Simulation summary

Formula	Symmetry	Case	Method	Result
Ca2CdAsSb	Cmc21, No. 36	-	DFT (r2SCAN)	formation energy -1.04 eV/atom
ordered Si0.5Ge0.25Sn0.25	P3m1, No. 156	-3% biaxial strain in the (10-10) plane	WC	mean atomic volume 23.4 Å^3/atom